DFT results

Crystal, Case, Method, ⁶⁹Ga quadrupole coupling constant [MHz], Atomic spin population (Voronoi partitioning) [electrons]
wurtzite GaN, "Ga-site vacancy complexed with In substituting for Ga (V_Ga–In_Ga), charge 0, spin 3/2, about Cs symmetry, nucleus: Ga with 4 N at 1.93 to 1.94 Å, 1.94 Å from the atom with the most spin", r²SCAN on HSE06 geometries, 8.47, -0.004